* Ba$_{2}$Mn$_{2}$As$_{2}$O [C2/m], temp. 600 K: r2SCAN percentage ratio of third-order to harmonic forces under classical thermal sampling 28, % of heat-carrying phonon scattering from 4ph processes 20, percentage of lattice thermal conductivity from wave-like tunnelling 9
* MnPS$_{3}$ [C2/m], temp. 300 K: r2SCAN+rVV10 percentage ratio of third-order to harmonic forces under classical thermal sampling 16, % of heat-carrying phonon scattering from 4ph processes 8, percentage of lattice thermal conductivity from wave-like tunnelling 3
* ErZnAsO [P4/nmm], temp. 300 K: r2SCAN percentage ratio of third-order to harmonic forces under classical thermal sampling 18, % of heat-carrying phonon scattering from 4ph processes 9, percentage of lattice thermal conductivity from wave-like tunnelling 3
* Li$_{2}$ThP$_{2}$ [P$\bar{3}$m1], temp. 600 K: r2SCAN percentage ratio of third-order to harmonic forces under classical thermal sampling 25, % of heat-carrying phonon scattering from 4ph processes 8, percentage of lattice thermal conductivity from wave-like tunnelling 5